First-principles data

Task: estimate the r2SCAN meta-GGA result for Li2SnSe3 [Cc].
Answer: r2SCAN high-frequency relative permittivity 5.20

Q: What does r2SCAN meta-GGA give for a (131)-oriented surface of BaYCuSe3 [Cmcm, No. 63]?
A: The surface energy σ is 0.6 J m⁻².

Task: estimate the the study of adsorption in HSE06+D4 (starting from r2SCAN's structures) result for a (0001)-oriented surface of NiIr3B3 [R-3, No. 148].
Answer: E_ads(H) from HSE06+D4 -0.73 eV, E_ads(S) from HSE06+D4 -1.94 eV and HSE06-D4 adsorption energy of H relative to that of S 1.21 eV

Q: What does r2SCAN meta-GGA give for Ni2Pd [I4/mmm, No. 139]?
A: The largest site-resolved magnetic moment is 0.88 μB, the μ_0M_s is 0.59 T, the abs((N_↑ − N_↓)/(N_↑ + N_↓)) at E_F is 69 % and the energy change from FM to the most stable non-FM ordering is 15 meV per magnetic atom.

Q: What does r2SCAN meta-GGA give for Lu3BC3 [Cmcm, No. 63]?
A: The bulk elastic modulus is 131 GPa.

Q: What does r2SCAN meta-GGA give for the (111) surface of Sr2ErBiO6 [P21/c] (on: cation) (remark: with the H2O split)?
A: The ΔE_ads(H2O) at a metal/metalloid cation site is -2.49 eV.

Task: estimate the r2SCAN meta-GGA result for BaVN2 [P4/nmm, No. 129].
Answer: D_calc 5.82 g cm⁻³ and E_compound − E_competing phases 152 meV atom⁻¹

Task: estimate the r2SCAN meta-GGA result for Zr3WN6 [Ia-3, No. 206].
Answer: D_calc 7.21 g cm⁻³ and energy of cohesion 6.77 eV per atom

Q: What does r2SCAN, against HSE06's band edges give for Cu-site Rh (Rh_Cu) in Cu3PSe2S2 [Pmn21, No. 31]?
A: The E_C − E_D is 0.98 eV, the acceptor level above the VBM is 1.17 eV and the trap depth of the deepest defect level, relative to the nearest band edge is 0.59 eV.

Task: estimate the r2SCAN+U result for calcium pyrovanadate [C2/m, No. 12].
Answer: bulk elastic modulus 79 GPa

Task: estimate the r2SCAN+rVV10 result for the (110) surface of CuCd2InS4 [I-42m].
Answer: surface energy σ 0.6 J m⁻²

Q: What does r2SCAN meta-GGA give for Bi2P4O13 [C2/c]?
A: The shear modulus G is 36 GPa and the modulus of elasticity in tension is 87 GPa.

Q: What does PBE0 give for a neutral vacant O site (Va_O) in spinel cobalt rhodite?
A: The M_tot(with vacancy) − M_tot(pristine) is 0.00 μB.

Task: estimate the DFT (PBEsol) result for iron monosilicide [Pm-3m, No. 221].
Answer: formation enthalpy -0.6 eV per atom
As measured, FeSi (P213) has a formation enthalpy of -19 kcal/mol (298 K).

Q: What does r2SCAN meta-GGA give for Al in an interstitial position (Al_i) in MoNiP2 [P63/mmc, No. 194] (remark: with one Ni atom pushed out of its site)?
A: The intercalation voltage for one added Al atom is -0.67 V and the partial atomic volume of a single added Al atom is 19.5 Å3.

Task: estimate the HSE06 hybrid DFT result for AlSiS [R-3m].
Answer: computed bandgap 1.6 eV